Task: estimate the PBE+D3(BJ) result for Al4 S1 Se2 Te1 (P3m1).
Answer: harmonic average of the effective mass of holes over crystal directions 0.310 m0

Task: estimate the r²SCAN result for Sr2ZrRuO6 (strontium zirconium ruthenium oxide) (I4/m) (+4.5% equibiaxial strain in (001)).
Answer: strain perpendicular to the (001) plane -2.486 %